First-principles data

When O2* dissociation to 2 O* on acac/Rh(111) at 1.9 acac/nm² (1.57 nm² cell, acac: acetylacetonate) is calculated with optB88-vdW//rev-vdW-DF2 (remark: not checked against measurements), the reaction energy (each species adsorbed separately) is -2.48 eV. When the reaction AlMe3 → AlMe2* + Me* (AlMe3 = trimethylaluminium) at a full inhibitor layer of acetic acid (bound by AcOH + OH* → C2H3O2* + H2O; 5.4 per nm²), less one molecule per cell, on a-Al2O3 with a surface OH coverage of 7.2 per nm² (A = 1.11 nm² per cell) is calculated with ωB97M-V//r2SCAN+rVV10 (remark: not checked against measurements; one patch of a glass that a learned potential made; other bonds change too; the reference layer relaxed to a lower form; the slab has a lower form), the reaction energy (from the separated reactants to the adsorbed products) is 0.24 eV. When RuO(OH)* dissociation to RuO2* + H* at the (0001) surface of ruthenium is calculated with optB88-vdW//rev-vdW-DF2 (remark: this method puts whole depositions too far uphill), the reaction energy (each species adsorbed separately) is 0.01 eV. When the elementary step SiH3F* → SiH3* + F* at the Ni/Si-terminated (111) surface of NiSi is calculated with r2SCAN+rVV10//rev-vdW-DF2 (remark: not checked against measurements), the reaction energy (each species adsorbed separately) is -1.45 eV. When the etch step *CoI + *I → CoI2(g) (the Co is an adatom, and takes I from the terrace) on Co(0001) with a terrace I density of 4.8 per nm² (surface area of 0.84 nm² per cell) is calculated with r2SCAN+rVV10 (remark: not checked against measurements; another form of the site takes a further ligand with no barrier), the reaction energy (to the adsorbed product in its lowest form found) is -0.53 eV. We ran r2SCAN+rVV10 on the etch step *ReF5 + *F → ReF6(g) (the Re is an adatom, and takes F from the terrace) on Re(0001) with a terrace F density of 1.0 per nm² (surface area of 1.05 nm² per cell) (remark: not checked against measurements; the open-shell product is less sure) and found that its reaction energy (to the separated products) is 3.83 eV and its desorption energy of the gaseous product is 2.72 eV. When the reaction O-H* + GaCl3 → O-GaCl2* + HCl on amorphous SiO2 with 4.1 OH per nm² (1.45 nm² cell) is calculated with optB88-vdW//r2SCAN+rVV10 (remark: not checked against measurements; one patch of a glass that a learned potential made; the reference surface relaxed to a lower form; the slab has a lower form), the reaction energy (from the separated reactants to the adsorbed products) is -0.49 eV, the reaction energy (from the separated reactants to the separated products) is -0.12 eV and the desorption energy of the gaseous product is 0.37 eV. When CHC(O)O* dissociation to CHCO* + O* at the (111) surface of copper is calculated with optB88-vdW//rev-vdW-DF2 (remark: not checked against measurements), the reaction energy (each species adsorbed separately) is -0.04 eV. When the reaction MoCp(CO)* → Mo(Cp)* + CO* on Mo(111) is calculated with r2SCAN+rVV10//rev-vdW-DF2 (remark: this method puts whole depositions too far uphill), the reaction energy (each species adsorbed separately) is -0.53 eV. We ran HSE06-D3(BJ)//r2SCAN+rVV10 on the reaction N-AlMeCl* + H → N-AlCl(CH2)* + H2 (hydrogen abstraction by a radical; following N-H* + AlMe2Cl → N-AlMeCl* + CH4; the grafted Al is bonded to one N and one NH2 of the surface) on (NH2 + H)/AlN(10-10) at a coverage of one NH2 on each surface Al and one H on each surface N (in-plane supercell area of 0.93 nm²) (remark: not checked against measurements) and found that its reaction energy (from the separated reactants to the separated products) is -0.09 eV, its reaction energy (from the separated reactants to the adsorbed products, before desorption) is -0.15 eV and its desorption energy of the gaseous product is 0.06 eV. We ran r2SCAN+rVV10//rev-vdW-DF2 on the TaN(10-11) surface reaction Ta(NH2)Cl5* → Ta(NH)Cl5* + H* (ε phase, N-terminated slab) (remark: this method puts whole depositions too far uphill) and found that its reaction energy (each species adsorbed separately) is -2.05 eV. We ran RPBE//rev-vdW-DF2 on the reaction MeCpH* → (MeCp)* + H* on Al/Sc-terminated Al3Sc(111) (MeCpH: 1-methylcyclopentadiene) (remark: not checked against measurements) and found that its reaction energy (each species adsorbed separately) is -0.78 eV. When the reaction O-H* + MoCp2H2 → O-MoH2(C5H5)* + CpH (MoCp2H2 = bis(cyclopentadienyl)dihydridomolybdenum) on model native oxide of Mo: a-MoO3, 4.1 OH nm⁻² (A = 1.46 nm² per cell) is calculated with HSE06-D3(BJ)//r2SCAN+rVV10 (remark: not checked against measurements; one patch of a glass that a learned potential made), the reaction energy (from the separated reactants to the separated products) is -0.60 eV and the reaction energy (from the separated reactants to the separated products, with the surface annealed) is -0.68 eV. When the reaction RuCpEt(CO)2 → Ru(C5H5)Et(CO)* + CO (RuCpEt(CO)2 = dicarbonyl(cyclopentadienyl)(ethyl)ruthenium) at a full inhibitor layer of acetic acid (bound by AcOH + NH2* → C2H3O2* + NH3; 4.3 per nm²), less one molecule per cell, on amorphous Si3N4 with 4.3 NH2 and 4.3 NH per 100 Å² of surface (A = 1.16 nm² per cell) is calculated with r2SCAN+rVV10 (remark: not checked against measurements; its edge-sharing tetrahedra may be unusually reactive; one patch of a glass that a learned potential made; the slab has a lower form), the reaction energy (from the separated reactants to the adsorbed products) is 1.07 eV. We ran RPBE//rev-vdW-DF2 on the fragmentation of adsorbed Ta(CH3)3 into Ta(CH3)2 and CH3 adspecies on Si-terminated TaSi2(10-12) (remark: this method puts whole depositions too far uphill; the surface itself rearranges) and found that its reaction energy (each species adsorbed separately) is -0.62 eV. We ran rev-vdW-DF2 on the fragmentation of adsorbed Ta(CH3O)2 into Ta(CH3O) and CH3O adspecies on Al-terminated Al3Ta(110) (remark: this method puts whole depositions too far uphill) and found that its reaction energy (each species adsorbed separately) is 0.27 eV. We ran optB88-vdW//rev-vdW-DF2 on the reaction Ti(CH3CH(CH3)O)(NH3)* → Ti(CH3CH(CH3)O)* + NH3* on N/Ti-terminated TiN(100) (remark: this method puts whole depositions too far uphill) and found that its reaction energy (each species adsorbed separately) is 0.37 eV. We ran r2SCAN+rVV10//rev-vdW-DF2 on the reaction SiH3CH2CHCH2* → CH2CHCH2* + SiH3* on Si-terminated IrSi(011) (axes b < a < c) (remark: not checked against measurements; a pose with a barely broken bond is lower) and found that its reaction energy (each species adsorbed separately) is -1.68 eV. When the reaction BH2* → BH* + H* (decomposition of an adsorbed fragment; the group's H moves to a surface Ge atom that is three or more bonds from its site, and its B atom bonds to a surface Ge atom that is two bonds from its site) at the two atoms of one dimer (Ge-BH2 and Ge-H) on Ge(001)-(2×1), bare except at the reaction site (A = 2.56 nm² per surface cell) is calculated with HSE06-D3(BJ)//r2SCAN+rVV10 (remark: not checked against measurements; the surface rearranged as it relaxed), the reaction energy (to the product, at the best site found) is 0.15 eV. We ran r2SCAN+rVV10 on the reaction Hf(MeCp)2Me2 → C14H19Hf* + H* (by C-H scission; Hf(MeCp)2Me2 = dimethylbis(methylcyclopentadienyl)hafnium) at a full inhibitor layer of aniline (bound by aniline → C6H6N* + ½ H2; 2.0 per nm²) on pristine W(110) (A = 1.48 nm² per cell) (remark: not checked against measurements) and found that its reaction energy (from the separated reactants to the adsorbed products) is -1.44 eV. We ran rev-vdW-DF2 on CCCCC(a) → CCCC(a) + C(a) on a tetragonal WSi2(112) slab terminated by Si (remark: not checked against measurements; the surface itself rearranges) and found that its reaction energy (each species adsorbed separately) is 0.86 eV. When the reaction cyclo[C(CHCH3)CHCHCHCH]* → cyclo[C(CHCH2)CHCHCHCH]* + H* on Ir(211) is calculated with optB88-vdW//rev-vdW-DF2 (remark: not checked against measurements), the reaction energy (each species adsorbed separately) is -0.46 eV. We ran r2SCAN+rVV10//rev-vdW-DF2 on the elementary step CH3N(CH2)CH2* → CH3N(CH)CH2* + H* at the Al/Rh-terminated (110) surface of RhAl (remark: not checked against measurements) and found that its reaction energy (each species adsorbed separately) is 0.03 eV. When the reaction Si-N + H2O → Si-OH + H-N of one molecule with one Si-N bond in vitreous Hf2Si2O5N2 (at one 1.69 Å bond picked as typical, with the attacked Si bonded to 3 O and 1 N, and the leaving N to 2 Si and 1 Hf at angles of 121° and 139° to the bond) is calculated with r2SCAN+rVV10 (remark: this method missed its lab check on reaction energies; a learned potential made the glass; other bonds change too; the search is unsure in glasses with a metal; the attacked bond doesn't fully break), the reaction energy (from the free gas and the empty glass, negative if favourable) is 0.27 eV. We ran optB88-vdW//rev-vdW-DF2 on F atom transfer from adsorbed SiHF2 to the Si-terminated NbSi2(10-12) surface, leaving SiHF* (remark: not checked against measurements; the surface itself rearranges) and found that its reaction energy (each species adsorbed separately) is -0.10 eV. When the splitting of adsorbed CH3 into adsorbed CH2 and one hydrogen adatom on the silicon-terminated (210) face of TiSi (axis lengths b < c < a) is calculated with RPBE//rev-vdW-DF2 (remark: not checked against measurements), the reaction energy (each species adsorbed separately) is 0.13 eV. When the reaction O-H* + HfCl4 → O-HfCl3* + HCl at a full inhibitor layer of butanethiol (bound by BuSH + OH* → C4H9S* + H2O; 3.3 per nm²), less one molecule per cell, on a-HfO2 with a surface OH coverage of 6.7 per nm² (A = 1.19 nm² per cell) is calculated with rev-vdW-DF2//r2SCAN+rVV10 (remark: not checked against measurements; one patch of a glass that a learned potential made), the reaction energy (from the separated reactants to the adsorbed products) is -0.96 eV. We ran optB88-vdW//rev-vdW-DF2 on the formation of Al(CH3CH(CH2)CH3)2Cl* and Cu* from Al(CH3CH(CH2)CH3)2* and CuCl* on the Al-terminated (001) facet of θ-phase CuAl2 (remark: this method puts whole depositions too far uphill; the surface itself rearranges) and found that its reaction energy (each species adsorbed separately) is -0.29 eV. When scission of SiCl2* into SiCl* and Cl* on the (100) face of the δ phase of Ni2Si terminated by Ni (axes b < a < c) is calculated with optB88-vdW//rev-vdW-DF2 (remark: not checked against measurements), the reaction energy (each species adsorbed separately) is -0.16 eV. We ran RPBE//r2SCAN+rVV10 on the reaction O-H* + O-Hf(NMe2)3* → (O)2Hf(NMe2)2* + HNMe2 (later ligand exchange; following O-H* + Hf(NMe2)4 → O-Hf(NMe2)3* + HNMe2; the grafted Hf is bonded to two O of the surface) on hydroxylated monoclinic ZrO2(-111) with 4.5 bridging OH/nm² (A = 1.33 nm² per surface cell) (remark: not checked against measurements; may be largely strain) and found that its reaction energy (to the separated products) is -0.32 eV, its reaction energy (to the adsorbed products, before desorption) is -0.18 eV and its desorption energy of the gaseous product is -0.13 eV. We ran rev-vdW-DF2 on the reaction PH2* → PH* + H* on Mo/N-terminated β-Mo2N(001) (remark: not checked against measurements; the program warned about an electronic state) and found that its reaction energy (each species adsorbed separately) is -1.21 eV. We ran RPBE//rev-vdW-DF2 on NO* → N* + O* on Al/Ir-terminated IrAl(110) (remark: not checked against measurements) and found that its reaction energy (each species adsorbed separately) is -1.02 eV.